DFT results

crystal & system & theory & remark & result \\
\hline
Ti(C2H4)Br3* → TiBr3* + C2H4* on Al-terminated γ-TiAl(110) & - & harmonic transition-state theory on optB88-vdW//rev-vdW-DF2 & the same calculation in rev-vdW-DF2 missed its lab check on barriers & log10 of the forward rate constant in s⁻¹ (200 °C) 7.7; log10 of the forward rate constant in s⁻¹ (300 °C) 8.7; log10 of the forward rate constant in s⁻¹ (400 °C) 9.4; log10 of the backward rate constant in s⁻¹ (300 °C, per site at unit coverages) 12.8 \\
dried amorphous SiO2 surface exposing strained Si sites (free OH density 1.4 nm⁻²) & SnCl4 adsorbed, supercell area 1.45 nm², p_gas = 10 Pa & transition-state theory on optB88-vdW//r²SCAN+rVV10 & not checked against measurements; one patch of a glass that a learned potential made; the slab has a lower form & log10 of the equilibrium fractional coverage by the intact molecule, ignoring reactions (250 °C) -4.8 \\
elementary step Si(CH3)2* + * → SiCH3* + CH3* on W(110) & - & rev-vdW-DF2 & this method missed its lab check & activation barrier from the adsorbed reactant 0.16 eV \\
amorphous Al2O3 surface with an OH density of 7.2 nm⁻² & MoCl5 adsorbed on a full inhibitor layer of pyrrole (bound by pyrrole + OH* → C4H4N* + H2O; 2.7 per nm²), supercell area 1.11 nm², p_gas = 10 Pa & transition-state theory on HSE06-D3(BJ)//r²SCAN+rVV10 & not checked against measurements; one patch of a glass that a learned potential made; the slab has a lower form; with estimated vibrations & log10 of the equilibrium fractional coverage by the intact molecule, ignoring reactions (400 °C) -3.2 \\